formula, symmetry, case, theory, "d_min(Pd–Zn), q = +1 [angstrom]"
zinc-blende ZnSe, F-43m, interstitial Pd, HSE06, 2.62